Simulation summary

Compound	Space group	Case	Theory	Remark	Highest zone-center phonon [cm-1]
Rh<sub>2</sub>Ru<sub>7</sub>	P-31m, No. 162	-	HSE06	without LO-TO splitting	245
beta-Bi<sub>2</sub>O<sub>11</sub>Ti<sub>4</sub>	-	(001) in-plane biaxial strain of +2%, no out-of-plane cell relaxation	PET-OMat-S (machine-learned potential)	without LO-TO splitting	828
PdPtNi2GeSi	P4mm	-1.6% uniaxial strain along [110]	MACE-MPA-0 (machine-learned potential)	without LO-TO splitting	393
AgHg2GaSe2S2	Cm	-	PBEsol	without LO-TO splitting	325
BiInPd	P6<sub>3</sub>mc, No. 186	-	r2SCAN	without LO-TO splitting	153
GeIKO<sub>6</sub>	P312, No. 149	-	SevenNet-0 (machine-learned potential)	without LO-TO splitting	643
ordered Mg<sub>0.75</sub>Zn<sub>0.25</sub>Se	R-3m, No. 166	-	MACE-MPA-0 (machine-learned potential)	without LO-TO splitting	321
AlO<sub>4</sub>W	C2/m, No. 12	(010) biaxial strain, ε = -1%	HSE06	without LO-TO splitting	932